Relaxed structures from a DFT study of Si at the coincidence interface of Ir(111) with Al-terminated α-Al2O3(0001)

They can include metastable forms and reference structures, such as a clean host or a free molecule. Learned potentials proposed many of the starting structures, and made any amorphous part.

A periodic cell (Al32Ir72O48Si), relaxed in r2SCAN with the first 28 atoms held:
153
Lattice="8.1561 4.7089 0 -8.1561 4.7089 0 0 0 22.6307" pbc="T T T"
O 1.307 0.859 19.34
O 2.683 3.057 19.34
O -2.771 3.213 19.34
O 0.092 3.15 19.34
O 5.385 3.213 19.34
O -1.395 5.411 19.34
O 6.761 5.411 19.34
O -3.987 5.504 19.34
O 4.17 5.504 19.34
O 1.307 5.568 19.34
O 2.683 7.766 19.34
O 0.092 7.859 19.34
Al -1.358 2.355 19.855
Al -5.436 4.71 19.855
Al 2.72 4.71 19.855
Al -1.358 7.064 19.855
Ir 1.306 0.819 21.893
Ir 2.718 3.076 21.893
Ir -2.772 3.174 21.893
Ir 0.058 3.17 21.893
Ir 5.384 3.174 21.893
Ir -1.36 5.43 21.893
Ir 6.796 5.43 21.893
Ir -4.02 5.525 21.893
Ir 1.306 5.528 21.893
Ir 4.136 5.525 21.893
Ir 2.718 7.785 21.893
Ir 0.058 7.879 21.893
Ir 0 0 1.447
Ir -4.077 2.355 1.446
Ir -1.36 2.353 1.414
Ir -5.434 4.708 1.414
Ir 0.001 4.71 1.447
Ir 2.72 4.711 1.414
Ir -4.076 7.063 1.447
Ir -1.358 7.064 1.414
Ir 1.36 2.355 1.45
Ir -2.719 4.71 1.451
Ir 5.44 4.71 1.451
Ir 1.36 7.062 1.451
Ir -2.718 1.572 3.611
Ir 0.002 1.571 3.608
Ir 2.72 1.571 3.608
Ir -6.795 3.928 3.606
Ir -4.077 3.923 3.612
Ir -1.355 3.923 3.607
Ir 1.361 3.924 3.607
Ir 4.078 3.924 3.607
Ir -2.717 6.281 3.61
Ir 0 6.279 3.611
Ir 2.723 6.28 3.612
Ir -1.355 8.633 3.611
Ir -1.355 0.785 5.826
Ir -2.729 3.143 5.819
Ir -0.004 3.146 5.818
Ir 2.73 3.144 5.817
Ir 5.445 3.146 5.817
Ir -6.795 5.487 5.818
Ir -4.075 5.497 5.826
Ir -1.362 5.497 5.816
Ir 1.36 5.495 5.827
Ir 4.089 5.505 5.818
Ir 0.004 7.844 5.816
Ir 2.727 7.838 5.818
Ir -1.353 2.363 7.982
Ir 1.363 2.357 7.966
Ir 4.09 2.372 8.005
Ir -5.441 4.709 7.982
Ir -2.718 4.706 7.99
Ir -0.014 4.711 8.006
Ir 2.728 4.705 7.982
Ir 5.438 4.715 7.99
Ir -1.356 7.065 7.99
Ir 1.368 7.065 7.99
Ir 0.012 9.404 8.005
Ir -4.075 2.357 8.057
Ir -0.019 1.54 10.155
Ir -2.692 1.561 10.204
Ir -1.406 3.918 10.178
Ir -4.081 3.952 10.206
Ir 1.347 3.959 10.156
Ir 4.097 3.969 10.178
Ir -5.4 6.275 10.155
Ir -2.685 6.264 10.18
Ir -0.001 6.315 10.18
Ir 2.699 6.262 10.204
Ir -1.388 8.614 10.178
Ir 1.392 8.596 10.178
Si 1.359 2.355 11.948
Al -4.077 2.355 12.333
Al -0.015 4.764 12.286
Al -4.021 7.051 12.286
Al -0.039 9.377 12.286
O -1.395 3.917 12.929
O 6.708 3.928 12.936
O -4.055 4.009 12.901
O 4.09 3.96 12.93
O -2.676 6.201 12.935
O 5.5 6.218 12.902
O 2.636 6.256 12.901
O 0.048 6.355 12.935
O 1.385 8.606 12.929
O 0.171 1.639 13.033
O 2.575 1.683 13.033
O 1.334 3.743 13.033
Al -1.377 2.37 13.82
Al -5.44 4.686 13.82
Al 2.742 4.718 13.821
Al -1.359 7.064 13.802
Al -2.715 4.711 14.045
Al 5.438 4.706 14.046
Al 1.357 7.066 14.045
Al 1.36 2.355 14.506
O -1.351 0.909 15.037
O -2.622 3.1 15.047
O -5.45 3.243 15.047
O -4.187 5.44 15.036
O 1.463 5.426 15.036
O 3.997 5.432 15.048
O -0.124 3.091 15.136
O 2.74 3.272 15.136
O -6.691 5.411 15.136
O -1.378 5.607 15.06
O -2.61 7.809 15.06
O -0.087 7.776 15.06
Al -4.077 2.355 15.873
Al -0.012 4.753 15.908
Al -4.033 7.053 15.908
Al -0.03 9.386 15.908
Al -1.374 2.362 16.401
Al -5.435 4.692 16.401
Al 2.734 4.72 16.401
Al -1.358 7.064 16.366
O 0.004 1.461 17.225
O 2.813 1.628 17.225
O -4.064 3.813 17.216
O 4.097 3.819 17.235
O -1.276 3.993 17.235
O 1.264 3.977 17.225
O 6.888 3.984 17.219
O 0.007 6.172 17.219
O -2.814 6.327 17.219
O 2.81 6.346 17.216
O 5.335 6.324 17.216
O 1.26 8.671 17.234
Al 1.361 2.355 18.202
Al -2.717 4.71 18.195
Al 5.439 4.709 18.194
Al 1.36 7.064 18.195
Al -4.077 2.355 18.452
Al 4.079 2.357 18.459
Al -8.153 4.709 18.459
Al 0 4.708 18.459

A periodic cell (Al32Ir71O48Si), relaxed in r2SCAN with the first 28 atoms held:
152
Lattice="8.1561 4.7089 0 -8.1561 4.7089 0 0 0 22.6307" pbc="T T T"
O 1.307 0.859 19.34
O 2.683 3.057 19.34
O -2.771 3.213 19.34
O 0.092 3.15 19.34
O 5.385 3.213 19.34
O -1.395 5.411 19.34
O 6.761 5.411 19.34
O -3.987 5.504 19.34
O 4.17 5.504 19.34
O 1.307 5.568 19.34
O 2.683 7.766 19.34
O 0.092 7.859 19.34
Al -1.358 2.355 19.855
Al -5.436 4.71 19.855
Al 2.72 4.71 19.855
Al -1.358 7.064 19.855
Ir 1.306 0.819 21.893
Ir 2.718 3.076 21.893
Ir -2.772 3.174 21.893
Ir 0.058 3.17 21.893
Ir 5.384 3.174 21.893
Ir -1.36 5.43 21.893
Ir 6.796 5.43 21.893
Ir -4.02 5.525 21.893
Ir 1.306 5.528 21.893
Ir 4.136 5.525 21.893
Ir 2.718 7.785 21.893
Ir 0.058 7.879 21.893
Ir -1.36 2.355 1.437
Ir -5.438 4.712 1.438
Ir 2.719 4.712 1.444
Ir -1.359 7.064 1.436
Ir 1.361 2.353 1.477
Ir 4.076 2.353 1.474
Ir -2.717 4.709 1.483
Ir -0.001 4.708 1.473
Ir 5.438 4.71 1.475
Ir 8.153 4.707 1.482
Ir 1.359 7.063 1.476
Ir 4.076 7.063 1.473
Ir -2.72 1.572 3.657
Ir 0 1.572 3.659
Ir 2.72 1.571 3.666
Ir -6.796 3.925 3.658
Ir -4.08 3.927 3.659
Ir -1.357 3.923 3.664
Ir 1.361 3.924 3.659
Ir 4.076 3.926 3.66
Ir 6.794 3.923 3.664
Ir -2.719 6.279 3.661
Ir 0 6.278 3.657
Ir 2.719 6.28 3.664
Ir -1.356 0.792 5.906
Ir 1.357 0.785 5.899
Ir -2.727 3.14 5.909
Ir -0.016 3.149 5.874
Ir 2.721 3.141 5.907
Ir 5.45 3.148 5.875
Ir -4.075 5.496 5.907
Ir -1.361 5.499 5.908
Ir 1.355 5.488 5.91
Ir 4.081 5.491 5.908
Ir 0.007 7.849 5.906
Ir 2.718 7.83 5.873
Ir -1.358 2.365 8.09
Ir 1.363 2.358 8.082
Ir 4.075 2.353 8.143
Ir -5.433 4.71 8.081
Ir -2.716 4.711 8.103
Ir -0.002 4.704 8.129
Ir 2.721 4.712 8.108
Ir 5.442 4.706 8.08
Ir 8.153 4.708 8.127
Ir -1.361 7.07 8.083
Ir 1.369 7.061 8.086
Ir 4.071 7.066 8.129
Si 2.627 1.519 10.07
Ir 0.008 1.604 10.302
Ir 1.454 3.84 10.33
Ir -6.767 3.914 10.301
Ir -1.405 3.892 10.299
Ir 6.76 3.906 10.293
Ir -4.099 4.047 10.326
Ir 4.086 3.967 10.316
Ir 5.488 6.248 10.317
Ir -2.683 6.263 10.316
Ir 0 6.34 10.316
Ir 2.664 6.261 10.301
Al -4.08 2.358 12.329
Al -0.005 4.712 12.327
Al 8.148 4.708 12.346
Al 4.068 2.354 12.354
O 0.042 1.657 12.84
O -1.45 3.916 12.845
O 1.423 3.854 12.812
O -4.045 4.021 12.819
O 4.114 4.016 12.838
O -2.663 6.207 12.841
O 5.494 6.211 12.838
O 2.627 6.275 12.842
O 0.036 6.367 12.838
O 1.416 8.567 12.844
O 2.639 1.575 12.889
O 6.702 3.918 12.863
Al -1.354 2.357 13.749
Al 2.718 4.715 13.746
Al -5.436 4.72 13.752
Al -1.359 7.065 13.754
Al 1.371 2.351 14.013
Al -2.717 4.71 14.013
Al 5.438 4.712 14.016
Al 1.361 7.069 14.011
O -1.364 0.898 14.996
O -2.621 3.091 14.99
O -0.085 3.083 14.989
O -5.438 3.25 14.989
O 2.713 3.259 14.998
O -6.7 5.443 15.005
O -4.161 5.428 15.004
O 1.455 5.446 14.986
O 3.988 5.438 14.991
O -1.364 5.604 14.993
O -2.624 7.799 14.997
O -0.089 7.788 14.997
Al 0.002 4.71 15.85
Al 0.001 0 15.854
Al -4.076 2.357 15.85
Al 4.077 2.354 15.852
Al -1.357 2.355 16.335
Al -5.437 4.709 16.337
Al 2.721 4.709 16.335
Al -1.359 7.064 16.338
O 0.007 1.462 17.189
O 2.811 1.631 17.188
O -4.071 3.814 17.189
O 4.086 3.817 17.189
O -1.267 3.985 17.186
O 1.262 3.975 17.187
O 6.889 3.985 17.188
O 0.008 6.17 17.188
O -2.814 6.328 17.19
O 2.81 6.339 17.186
O 5.341 6.328 17.187
O 1.263 8.681 17.19
Al 1.361 2.356 18.174
Al -2.718 4.71 18.174
Al 5.438 4.71 18.174
Al 1.361 7.064 18.174
Al 0.002 0.001 18.437
Al -4.077 2.355 18.436
Al 4.079 2.355 18.437
Al 0.001 4.71 18.436

A periodic cell (Al32Ir71O48Si), relaxed in r2SCAN with the first 28 atoms held:
152
Lattice="8.1561 4.7089 0 -8.1561 4.7089 0 0 0 22.6307" pbc="T T T"
O 1.307 0.859 19.34
O 2.683 3.057 19.34
O -2.771 3.213 19.34
O 0.092 3.15 19.34
O 5.385 3.213 19.34
O -1.395 5.411 19.34
O 6.761 5.411 19.34
O -3.987 5.504 19.34
O 4.17 5.504 19.34
O 1.307 5.568 19.34
O 2.683 7.766 19.34
O 0.092 7.859 19.34
Al -1.358 2.355 19.855
Al -5.436 4.71 19.855
Al 2.72 4.71 19.855
Al -1.358 7.064 19.855
Ir 1.306 0.819 21.893
Ir 2.718 3.076 21.893
Ir -2.772 3.174 21.893
Ir 0.058 3.17 21.893
Ir 5.384 3.174 21.893
Ir -1.36 5.43 21.893
Ir 6.796 5.43 21.893
Ir -4.02 5.525 21.893
Ir 1.306 5.528 21.893
Ir 4.136 5.525 21.893
Ir 2.718 7.785 21.893
Ir 0.058 7.879 21.893
Ir -1.358 2.353 1.435
Ir -5.437 4.711 1.434
Ir 2.718 4.709 1.435
Ir -1.359 7.064 1.437
Ir 0.001 0.003 1.47
Ir -4.077 2.355 1.473
Ir 1.36 2.355 1.485
Ir 4.077 2.353 1.471
Ir -2.718 4.709 1.489
Ir 0.003 4.708 1.47
Ir 5.437 4.71 1.489
Ir 1.359 7.065 1.489
Ir -2.713 1.575 3.662
Ir 0.003 1.573 3.666
Ir 2.717 1.57 3.665
Ir -6.795 3.925 3.657
Ir -4.083 3.926 3.662
Ir -1.358 3.924 3.657
Ir 1.362 3.922 3.665
Ir 4.078 3.926 3.658
Ir -2.721 6.284 3.66
Ir -0.001 6.274 3.661
Ir 2.723 6.274 3.662
Ir -1.351 8.634 3.661
Ir -1.352 0.787 5.903
Ir 1.361 0.798 5.917
Ir -2.72 3.142 5.905
Ir 0.013 3.137 5.917
Ir 2.711 3.133 5.916
Ir 5.442 3.143 5.905
Ir -4.08 5.499 5.902
Ir -1.359 5.495 5.904
Ir 1.36 5.49 5.903
Ir 4.084 5.497 5.904
Ir 0.001 7.847 5.905
Ir 2.721 7.846 5.904
Ir 0.017 0.026 8.112
Ir -4.076 2.357 8.127
Ir -1.331 2.357 8.08
Si 1.361 2.357 8.134
Ir 4.054 2.355 8.112
Ir -5.446 4.73 8.08
Ir -2.717 4.71 8.087
Ir 0.016 4.689 8.114
Ir 2.708 4.69 8.079
Ir 5.439 4.712 8.088
Ir -1.357 7.064 8.089
Ir 1.364 7.065 8.087
Ir 0.016 1.623 10.248
Ir 2.664 1.557 10.243
Ir 1.399 3.886 10.245
Ir -6.743 3.907 10.294
Ir -1.401 3.889 10.292
Ir 6.731 3.891 10.297
Ir -4.072 3.988 10.298
Ir 4.07 3.979 10.293
Ir -2.654 6.24 10.298
Ir 5.491 6.245 10.297
Ir 2.663 6.251 10.295
Ir 0.005 6.354 10.3
Al 0.005 0.016 12.326
Al -4.077 2.354 12.328
Al 4.064 2.351 12.325
Al 0.012 4.697 12.326
O -1.447 3.914 12.839
O 6.709 3.915 12.822
O -4.044 4.013 12.826
O 4.114 4.006 12.839
O -2.666 6.207 12.822
O 5.498 6.206 12.828
O 2.627 6.264 12.829
O 0.037 6.36 12.821
O 1.413 8.562 12.838
O 2.625 1.566 12.861
O 0.044 1.655 12.861
O 1.412 3.845 12.862
Al -1.356 2.355 13.748
Al -5.438 4.712 13.747
Al 2.719 4.707 13.748
Al -1.358 7.064 13.733
Al 1.361 2.355 14.022
Al -2.717 4.71 14.002
Al 5.438 4.708 14.003
Al 1.36 7.065 14.002
O -1.368 0.891 14.991
O -2.623 3.09 14.986
O -0.094 3.079 15.004
O -5.441 3.247 14.986
O 2.715 3.252 15.004
O -6.696 5.442 15.003
O -4.164 5.433 14.99
O 1.457 5.45 14.991
O 3.989 5.437 14.987
O -1.363 5.604 14.983
O -2.62 7.798 14.983
O -0.091 7.789 14.983
Al -4.077 2.355 15.846
Al 0.001 4.712 15.847
Al 8.155 4.708 15.847
Al -4.074 7.063 15.847
Al -1.357 2.356 16.334
Al -5.438 4.71 16.334
Al 2.72 4.708 16.334
Al -1.358 7.064 16.326
O 0.007 1.46 17.189
O 2.812 1.63 17.189
O -4.071 3.816 17.186
O 4.088 3.817 17.188
O -1.269 3.987 17.187
O 1.263 3.975 17.189
O 6.889 3.983 17.184
O 0.006 6.171 17.184
O -2.814 6.329 17.184
O 2.811 6.339 17.186
O 5.341 6.329 17.186
O 1.263 8.68 17.187
Al 1.361 2.355 18.172
Al -2.718 4.71 18.171
Al 5.439 4.71 18.171
Al 1.36 7.063 18.171
Al 0.001 0.001 18.434
Al -4.077 2.355 18.434
Al 4.079 2.355 18.434
Al 0.001 4.71 18.434

A periodic cell (Al32Ir71O48Si), relaxed in r2SCAN with the first 28 atoms held:
152
Lattice="8.1561 4.7089 0 -8.1561 4.7089 0 0 0 22.6307" pbc="T T T"
O 1.307 0.859 19.34
O 2.683 3.057 19.34
O -2.771 3.213 19.34
O 0.092 3.15 19.34
O 5.385 3.213 19.34
O -1.395 5.411 19.34
O 6.761 5.411 19.34
O -3.987 5.504 19.34
O 4.17 5.504 19.34
O 1.307 5.568 19.34
O 2.683 7.766 19.34
O 0.092 7.859 19.34
Al -1.358 2.355 19.855
Al -5.436 4.71 19.855
Al 2.72 4.71 19.855
Al -1.358 7.064 19.855
Ir 1.306 0.819 21.893
Ir 2.718 3.076 21.893
Ir -2.772 3.174 21.893
Ir 0.058 3.17 21.893
Ir 5.384 3.174 21.893
Ir -1.36 5.43 21.893
Ir 6.796 5.43 21.893
Ir -4.02 5.525 21.893
Ir 1.306 5.528 21.893
Ir 4.136 5.525 21.893
Ir 2.718 7.785 21.893
Ir 0.058 7.879 21.893
Ir -1.359 2.354 1.449
Ir 0.001 0.003 1.47
Ir -4.075 2.353 1.47
Ir 1.358 2.353 1.474
Ir 4.079 2.355 1.473
Ir -5.435 4.707 1.453
Ir -2.716 4.709 1.474
Ir -0.001 4.708 1.47
Ir 2.717 4.707 1.453
Ir 5.437 4.712 1.474
Ir -1.359 7.066 1.453
Ir 1.36 7.064 1.476
Ir -2.715 1.571 3.665
Ir -0.002 1.573 3.665
Ir 2.717 1.573 3.662
Ir -4.078 3.926 3.658
Ir -1.358 3.921 3.665
Ir 1.361 3.924 3.657
Ir 4.085 3.926 3.663
Ir -2.719 6.274 3.662
Ir 0.003 6.274 3.662
Ir 2.725 6.282 3.661
Ir -1.358 8.631 3.657
Ir 1.355 8.635 3.661
Ir -1.356 0.796 5.916
Ir 1.356 0.787 5.903
Ir -5.438 3.14 5.906
Ir -2.707 3.134 5.917
Ir -0.009 3.135 5.916
Ir 2.724 3.142 5.905
Ir -4.079 5.496 5.905
Ir -1.356 5.489 5.903
Ir 1.364 5.496 5.906
Ir 4.083 5.499 5.904
Ir -2.717 7.846 5.906
Ir 0.002 7.847 5.906
Ir -0.01 0.024 8.114
Ir -4.047 2.356 8.113
Si -1.357 2.354 8.138
Ir 1.338 2.354 8.076
Ir 4.08 2.355 8.126
Ir -5.434 4.711 8.092
Ir -2.705 4.691 8.077
Ir -0.012 4.687 8.113
Ir 2.722 4.708 8.093
Ir 5.452 4.731 8.077
Ir -1.358 7.064 8.092
Ir 1.361 7.064 8.088
Ir -2.666 1.555 10.245
Ir -0.012 1.622 10.243
Ir -1.397 3.885 10.241
Ir 2.663 1.538 10.296
Ir -6.731 3.887 10.302
Ir 1.401 3.886 10.294
Ir 6.744 3.909 10.293
Ir -4.063 3.978 10.295
Ir 4.08 3.988 10.299
Ir -2.662 6.247 10.3
Ir 2.654 6.241 10.3
Ir 0.002 6.354 10.301
Al -0.003 0.021 12.326
Al -4.058 2.349 12.327
Al 4.078 2.355 12.328
Al -0.014 4.697 12.326
O 2.625 1.559 12.83
O 1.412 3.852 12.836
O 6.709 3.916 12.835
O -4.04 4.006 12.835
O 4.116 4.012 12.829
O -2.661 6.203 12.827
O 2.633 6.269 12.821
O 0.035 6.359 12.821
O 1.412 8.564 12.82
O 0.034 1.658 12.866
O -1.451 3.91 12.866
O 5.498 6.207 12.866
Al -5.437 4.708 13.739
Al 2.718 4.71 13.739
Al -1.357 7.065 13.739
Al -1.358 2.355 13.766
Al 1.357 2.355 14.011
Al -2.716 4.706 14.01
Al 5.441 4.713 14.011
Al 1.36 7.064 13.996
O -1.366 0.892 15.007
O -2.622 3.094 15.007
O -0.087 3.08 15.007
O -5.443 3.246 14.982
O 2.715 3.248 14.986
O -6.695 5.442 14.991
O -4.168 5.436 14.986
O 1.456 5.447 14.982
O 3.984 5.434 14.991
O -1.364 5.607 14.991
O -2.622 7.799 14.986
O -0.088 7.79 14.982
Al -4.079 2.355 15.848
Al 4.079 2.355 15.846
Al -8.154 4.708 15.848
Al 0.002 4.712 15.848
Al -1.358 2.355 16.342
Al -5.437 4.71 16.329
Al 2.721 4.71 16.329
Al -1.359 7.063 16.329
O 0.009 1.461 17.191
O 2.811 1.631 17.185
O -4.074 3.817 17.187
O 4.086 3.816 17.185
O -1.267 3.987 17.191
O 1.265 3.976 17.187
O 6.89 3.982 17.187
O 0.008 6.171 17.185
O -2.815 6.328 17.185
O 2.81 6.34 17.185
O 5.339 6.327 17.191
O 1.263 8.681 17.185
Al 1.361 2.355 18.172
Al -2.718 4.71 18.172
Al 5.439 4.709 18.172
Al 1.36 7.064 18.171
Al 0.002 0.001 18.435
Al -4.077 2.355 18.435
Al 4.079 2.355 18.433
Al 0.001 4.71 18.434

A periodic cell (Al32Ir71O48Si), relaxed in r2SCAN with the first 28 atoms held:
152
Lattice="8.1561 4.7089 0 -8.1561 4.7089 0 0 0 22.6307" pbc="T T T"
O 1.307 0.859 19.34
O 2.683 3.057 19.34
O -2.771 3.213 19.34
O 0.092 3.15 19.34
O 5.385 3.213 19.34
O -1.395 5.411 19.34
O 6.761 5.411 19.34
O -3.987 5.504 19.34
O 4.17 5.504 19.34
O 1.307 5.568 19.34
O 2.683 7.766 19.34
O 0.092 7.859 19.34
Al -1.358 2.355 19.855
Al -5.436 4.71 19.855
Al 2.72 4.71 19.855
Al -1.358 7.064 19.855
Ir 1.306 0.819 21.893
Ir 2.718 3.076 21.893
Ir -2.772 3.174 21.893
Ir 0.058 3.17 21.893
Ir 5.384 3.174 21.893
Ir -1.36 5.43 21.893
Ir 6.796 5.43 21.893
Ir -4.02 5.525 21.893
Ir 1.306 5.528 21.893
Ir 4.136 5.525 21.893
Ir 2.718 7.785 21.893
Ir 0.058 7.879 21.893
Ir -1.358 2.355 1.432
Ir -5.437 4.708 1.433
Ir 2.719 4.709 1.438
Ir -1.36 7.064 1.432
Ir 0.001 0 1.478
Ir -4.075 2.354 1.487
Ir 1.359 2.356 1.472
Ir 4.077 2.353 1.488
Ir -2.718 4.71 1.477
Ir 0 4.712 1.487
Ir 5.438 4.709 1.472
Ir 1.361 7.065 1.472
Ir -2.715 1.57 3.66
Ir -0.001 1.57 3.658
Ir 2.717 1.568 3.66
Ir -6.797 3.927 3.658
Ir -4.08 3.93 3.662
Ir -1.36 3.92 3.661
Ir 1.363 3.921 3.661
Ir 4.082 3.931 3.662
Ir -2.712 6.28 3.661
Ir 0 6.283 3.661
Ir 2.714 6.279 3.661
Ir -1.356 8.634 3.658
Ir -1.345 0.78 5.898
Ir 1.349 0.781 5.897
Ir -5.443 3.145 5.899
Ir -2.719 3.143 5.908
Ir 0.001 3.134 5.899
Ir 2.723 3.142 5.907
Ir 5.446 3.146 5.901
Ir -4.075 5.498 5.908
Ir -1.358 5.493 5.908
Ir 1.361 5.495 5.907
Ir 4.078 5.498 5.908
Ir 0.002 7.865 5.898
Ir -1.34 2.325 8.076
Ir 1.341 2.326 8.072
Ir -4.078 2.359 8.122
Ir 4.082 2.359 8.123
Ir -5.474 4.711 8.075
Ir -2.717 4.711 8.085
Ir 0.002 4.71 8.122
Ir 2.72 4.712 8.087
Ir 5.477 4.712 8.073
Ir -1.337 7.099 8.077
Ir 1.343 7.098 8.073
Si 0 0.004 8.32
Ir -2.665 1.539 10.295
Ir 2.664 1.542 10.292
Ir 0.002 1.625 10.284
Ir -6.751 3.899 10.283
Ir -1.412 3.9 10.29
Ir 1.41 3.897 10.289
Ir 6.749 3.9 10.285
Ir -4.074 3.984 10.29
Ir 4.079 3.985 10.292
Ir -2.67 6.249 10.291
Ir 0.002 6.343 10.295
Ir 2.667 6.251 10.289
Al 0.001 0.002 12.342
Al -4.078 2.357 12.331
Al 4.078 2.356 12.33
Al 0.001 4.709 12.331
O 2.628 1.56 12.842
O 1.415 3.85 12.84
O -1.45 3.913 12.838
O 6.708 3.917 12.848
O -4.043 4.011 12.839
O 4.116 4.01 12.838
O -2.662 6.207 12.837
O 5.492 6.207 12.84
O 2.627 6.27 12.839
O 0.037 6.363 12.84
O 0.038 1.652 12.85
O 1.412 8.561 12.85
Al -1.359 2.356 13.749
Al -5.437 4.71 13.749
Al 2.72 4.71 13.745
Al -1.359 7.065 13.748
Al 1.36 2.356 14.012
Al -2.718 4.71 14.008
Al 5.438 4.71 14.011
Al 1.36 7.065 14.011
O -1.366 0.895 14.996
O -2.621 3.092 14.992
O -0.091 3.082 14.994
O -5.442 3.249 14.995
O 2.714 3.249 14.993
O -6.698 5.447 14.997
O -4.167 5.435 14.993
O 1.457 5.446 14.992
O 3.988 5.436 14.992
O -1.365 5.603 14.992
O -2.621 7.8 14.993
O -0.09 7.788 14.996
Al 0.001 0.001 15.85
Al -4.077 2.356 15.849
Al 4.079 2.355 15.849
Al 0.001 4.71 15.849
Al -1.358 2.356 16.334
Al -5.436 4.71 16.335
Al 2.72 4.71 16.333
Al -1.358 7.064 16.334
O 0.007 1.462 17.189
O 2.811 1.631 17.188
O -4.07 3.816 17.188
O 4.086 3.816 17.188
O -1.268 3.985 17.188
O 1.263 3.974 17.187
O 6.889 3.985 17.188
O 0.007 6.17 17.188
O -2.815 6.328 17.188
O 2.811 6.339 17.188
O 5.341 6.329 17.188
O 1.263 8.683 17.189
Al 1.36 2.356 18.173
Al -2.718 4.71 18.172
Al 5.439 4.709 18.172
Al 1.361 7.064 18.172
Al 0.001 0.001 18.435
Al -4.077 2.355 18.435
Al 4.079 2.355 18.435
Al 0.001 4.709 18.435

A periodic cell (Al32Ir72O48Si), relaxed in r2SCAN with the first 28 atoms held:
153
Lattice="8.1561 4.7089 0 -8.1561 4.7089 0 0 0 22.6307" pbc="T T T"
O 1.307 0.859 19.34
O 2.683 3.057 19.34
O -2.771 3.213 19.34
O 0.092 3.15 19.34
O 5.385 3.213 19.34
O -1.395 5.411 19.34
O 6.761 5.411 19.34
O -3.987 5.504 19.34
O 4.17 5.504 19.34
O 1.307 5.568 19.34
O 2.683 7.766 19.34
O 0.092 7.859 19.34
Al -1.358 2.355 19.855
Al -5.436 4.71 19.855
Al 2.72 4.71 19.855
Al -1.358 7.064 19.855
Ir 1.306 0.819 21.893
Ir 2.718 3.076 21.893
Ir -2.772 3.174 21.893
Ir 0.058 3.17 21.893
Ir 5.384 3.174 21.893
Ir -1.36 5.43 21.893
Ir 6.796 5.43 21.893
Ir -4.02 5.525 21.893
Ir 1.306 5.528 21.893
Ir 4.136 5.525 21.893
Ir 2.718 7.785 21.893
Ir 0.058 7.879 21.893
Ir -4.078 2.355 1.443
Ir -1.358 2.355 1.408
Ir 1.362 2.354 1.45
Ir 4.079 2.355 1.442
Ir -8.154 4.708 1.443
Ir -5.438 4.71 1.409
Ir -2.718 4.712 1.449
Ir 0.002 4.71 1.443
Ir 2.721 4.71 1.408
Ir 5.436 4.709 1.45
Ir -1.358 7.062 1.409
Ir 1.36 7.064 1.449
Ir -2.716 1.573 3.601
Ir -0.001 1.571 3.602
Ir -6.796 3.926 3.604
Ir -4.077 3.924 3.602
Ir -1.356 3.922 3.602
Ir 1.361 3.926 3.601
Ir 4.078 3.923 3.605
Ir -5.433 6.279 3.605
Ir -2.718 6.282 3.604
Ir 0.001 6.278 3.604
Ir 2.722 6.28 3.604
Ir -1.356 8.633 3.602
Ir -5.44 3.144 5.807
Ir -2.725 3.144 5.808
Ir 0.01 3.147 5.807
Ir 2.736 3.143 5.809
Ir -6.795 5.493 5.817
Ir -4.084 5.506 5.809
Ir -1.354 5.495 5.816
Ir 1.368 5.498 5.808
Ir 4.079 5.497 5.816
Ir 6.801 5.486 5.807
Ir -2.721 7.837 5.81
Ir 0.002 7.843 5.808
Ir -1.356 2.356 7.949
Ir -4.088 2.374 7.991
Ir 1.363 2.367 7.965
Ir 4.081 2.356 8.044
Ir -5.434 4.715 7.981
Ir -2.724 4.707 7.965
Ir 0.025 4.712 7.991
Ir 2.726 4.708 7.981
Ir 5.449 4.706 7.965
Ir -1.36 7.062 7.981
Ir 1.363 7.065 7.985
Ir -0.006 9.399 7.992
Ir 0.039 1.53 10.121
Ir -1.343 3.976 10.12
Ir 5.386 6.268 10.12
Ir 2.699 1.567 10.193
Ir 1.404 3.918 10.165
Ir 4.087 3.944 10.194
Ir -4.092 3.967 10.165
Ir -2.704 6.263 10.194
Ir 0.006 6.313 10.177
Ir 2.689 6.265 10.176
Ir -1.386 8.598 10.165
Ir 1.388 8.614 10.177
Si -1.358 2.354 11.839
Al 4.079 2.355 12.341
Al 0.027 4.743 12.289
Al 4.037 7.069 12.288
Al 0.018 9.379 12.289
O 2.613 1.582 12.914
O 4.143 4.011 12.915
O 6.728 3.958 12.95
O -2.675 6.181 12.914
O 0.036 6.345 12.92
O 2.645 6.276 12.92
O 1.4 8.571 12.92
O -2.577 1.647 12.972
O -0.137 1.653 12.972
O -1.362 3.763 12.972
O 1.366 3.848 12.951
O -4.014 3.968 12.95
Al -5.44 4.71 13.779
Al 2.722 4.712 13.779
Al -1.357 7.061 13.778
Al 1.393 2.381 14.1
Al -2.756 4.724 14.1
Al 5.445 4.669 14.1
Al 1.361 7.064 14.056
Al -1.358 2.355 14.184
O 4.014 5.449 15.034
O -6.724 5.46 15.034
O -1.365 5.573 15.034
O -5.455 3.263 15.056
O 2.728 3.264 15.054
O -4.188 5.439 15.054
O 1.476 5.45 15.056
O -2.614 7.78 15.054
O -0.096 7.771 15.056
O -1.401 0.869 15.16
O -2.623 3.135 15.16
O -0.05 3.06 15.16
Al 4.079 2.355 15.892
Al 0.02 4.732 15.901
Al 4.05 7.069 15.901
Al 0.012 9.391 15.901
Al -5.438 4.712 16.365
Al 2.723 4.71 16.365
Al -1.36 7.061 16.365
Al -1.358 2.355 16.568
O 2.808 1.633 17.214
O -4.082 3.819 17.232
O 4.09 3.817 17.214
O 1.272 3.982 17.231
O 0.007 6.17 17.214
O -2.816 6.324 17.214
O 2.812 6.339 17.214
O -1.264 8.682 17.231
O 1.263 8.683 17.214
O 0.022 1.452 17.258
O -1.266 4.003 17.258
O 5.325 6.32 17.258
Al 1.372 2.359 18.199
Al -2.727 4.718 18.199
Al 5.436 4.697 18.199
Al 1.36 7.064 18.183
Al 4.079 2.355 18.449
Al 0.005 4.715 18.463
Al 4.073 7.065 18.463
Al 0.004 9.413 18.463
